Compound	Space group	Theory	Result
Sc₃As₂S	Immm, orthorhombic	r2SCAN	plasma energy 4.3 eV; root mean square Fermi speed 0.69 ×10⁶ m/s; states of both spins at Fermi level 0.28 per eV per atom; electron phonon coupling lambda 0.22; transport electron phonon coupling 0.28; phonon energy below which half of the transport coupling lies 27 meV
CaNi2Zn3	P6/mmm	r2SCAN	plasma energy 4.6 eV; root mean square Fermi speed 0.47 ×10⁶ m/s; coupling weighted logarithmic mean phonon energy 16 meV; coupling weighted root mean square phonon energy 18 meV; lambda times mean square phonon energy 100 meV²; phonon energy below which half of lambda lies 17 meV